First-principles data

Calculations on SnCl4(ads) on clean Cu(111) (coverage 1.14 per nm², reacted: split into SnCl2 (on Cu) and 2 × Cl (on Cu), 2 Sn-Cl bonds opened) with vdW-DF2 (remark: the same calculation in r2SCAN+rVV10 missed its lab check) yield an E_ads for reactive adsorption from the gas phase (negative if exothermic) of -2.46 eV. With HSE06+rVV10 on r²SCAN+rVV10 geometries, we obtain for single Sb atom on freestanding 1H-WS2 monolayer with two adjacent S column vacancies (four S atoms missing) (remark: not checked against measurements) a penetration barrier through the sheet from the landing site of 3.41 eV. With DFT-HSE06, we obtain for O-vacancy defect near the interface of an amorphous HfO2 film on amorphous In3GaZn2O8 (2.0 Å from interface 1 in a-HfO2, coordinated by 2 Hf and 1 Zn) (remark: one site in one model; one charge is only metastable; the carrier is trapped on other atoms nearby; not converged with the cell's size; this method missed its lab check; includes rebonding) a Franck–Condon (vertical) transition level from charge 0 to +1, above Ev of a-In3GaZn2O8 of 1.29 eV, a Franck-Condon shift in the final state of the 0 → +1 charge transition of 1.02 eV and a ΔQ = (Σ mi ΔR_i²)^½ between charge states +1 and 0 of 5.1 amu^½ Å. Calculations on gaseous La(SiH3)3⁻ (doublet, anion of: tris(silyl)lanthanum) with ωB97X-D3(BJ) yield a zero-point vibrational energy (ZPVE) of 1.825 eV. With PBE0-D3(BJ)//ωB97X-D3(BJ), we obtain for the addition reaction MoOCl4 + SiH2Cl2 → Mo(SiH2ClO)Cl5 in the gas phase (remark: not checked against measurements) a singlet TS enthalpy relative to isolated reactants (T = 298 K) of 97.2 kJ/mol. Calculations on the Σ29 (423)[11-2] symmetric tilt grain boundary in CsCl-type IrAl with DFT-PBEsol (remark: not checked against measurements) yield a GBE (grain boundary energy) of 1.499 J m-2. With transition-state theory on r²SCAN+rVV10, we obtain for H2 adsorbed on a full inhibitor layer of acetic acid (bound by AcOH + OH* → C2H3O2* + H2O; 3.9 per nm²) on amorphous Ta2O5 with 4.7 OH per nm² (1.27 nm² cell, gas at 10 Pa) (remark: this method missed its lab check on layers' densities and losses; one patch of a glass that a learned potential made; the reference surface relaxed to a lower form; the slab has a lower form) a log10 θeq of the intact molecule at 250 °C, neglecting reactions of -7.7. Calculations on the gas-phase dissociation ScCl2I⁺ → ScCl2 + I⁺ with ωB97M-V//ωB97X-D3(BJ) (remark: not checked against measurements; unsure, as CCSD(T) disagrees; includes a large, rough spin-orbit shift) yield a dissociation energy D_0 of 4.19 eV. With r²SCAN-D4//ωB97X-D3(BJ), we obtain for gaseous Ru(dmae)2 (name: bis(2-dimethylaminoethoxo)ruthenium) (remark: not checked against measurements; a ground state's spin is unsure) an IE_v of 5.64 eV, an ionization energy (adiabatic) of 5.56 eV and an EA_ad of 0.29 eV. Calculations on the ligand transfer F* + TiCl4 → Cl* + TiFCl3, which hands Cl to a top Ti atom (originally bonded to 4 O and 2 F) on fluorinated anatase TiO2(101), with 10.3 F per nm² (cell area 1.16 nm²) with ωB97M-V//r²SCAN+rVV10 (remark: not checked against measurements) yield an adsorption energy before reaction (negative if bound) of -0.40 eV, a reaction energy at infinite separation of both reactants and products of 0.00 eV, a reaction energy with products still adsorbed, relative to the separated reactants of -0.40 eV and an energy of the desorbed gaseous product relative to its adsorbed state of 0.41 eV. With DFT-r2SCAN, we obtain for the O interstitial at the Σ3 [1-10](111) symmetrical tilt boundary of bcc Mo (1 O per 0.17 nm² of GB, tension ⊥ GB, 0 K, fixed lateral cell, 30-site bicrystal, min. lateral size 4.5 Å, GB–GB distance 14 Å) (remark: not checked against measurements) a change in ideal tensile strength relative to the clean grain boundary of -43.8 %. With one-shot HSE06 on r²SCAN+rVV10 orbitals and geometries, we obtain for a free-standing (100) film of 6 cation layers cut from non-polar orthorhombic (Pbcn) Hf0.5Zr0.5O2 (indexed on a 4.9 × 5.7 × 5.2 Å cell, Hf and Zr in alternate planes, with 1 H2O taken up on each face per 30 Å² cell) (remark: this method missed its lab check; sensitive to the arrangement of H; the k-mesh can miss a band edge) an IP (bulk VBM, average of both sides) of 7.92 eV. With r²SCAN + a wind-force scattering model, we obtain for the migration of a lattice Pt atom into a neighboring V_Pt site in Pt2Al3 (P-3m1, #164) (d = 4.23 Å, Δ(x, y, z) = (0.33, 0.67, 0.67) in fractional coordinates) (remark: this method missed its lab check; its sign is often wrong in transition metals; the jump passes through an intermediate minimum) a wind effective valence times resistivity, K, with the current parallel to the atomic jump (negative sign for a wind force along the electron flow) of -336 μΩ·cm, an electromigration wind coefficient K, ρ × Z*_wind, with j ∥ c (negative = force in the direction of electron flow) of -223 μΩ·cm and an electromigration wind-force coefficient K, Z*_wind·ρ, current ⊥ c (negative when the force is along the electron flow) of -568 μΩ·cm. With r²SCAN+rVV10, we obtain for SiMe3(OH) adsorbed on α-quartz SiO2(0001) with 9.7 geminal silanols per nm² (molecularly adsorbed at 0.70 per nm²) (remark: this method missed its lab check) a ΔE_ads (negative means binding) of -0.76 eV. With DD-PBE0, we obtain for hydrogen interstitial in melt-quenched amorphous InGaZnO4 (270 K/ps) (168-atom supercell, sample 7, EF at the CBM, referenced to ½H2) (remark: a learned potential made the glass; not checked against measurements; includes a lasting rearrangement of the glass) a formation energy of the charge -1 defect at its most stable site as an OH group with two electrons trapped alongside of 0.01 eV. With RPBE on rescaled r²SCAN geometries, we obtain for one additional O atom incorporated in an amorphous WN matrix (averaged over structural models, ZPE neglected) (remark: not checked against measurements; the glass itself settled at a site, which makes this unsure; one hop may have a higher saddle; an unconverged hop may be higher; leaves out a cell with no converged saddle; for H in metallic glasses such barriers are mostly above the measured ones; a learned potential made the glass) a diffusion activation energy of 2.03 eV.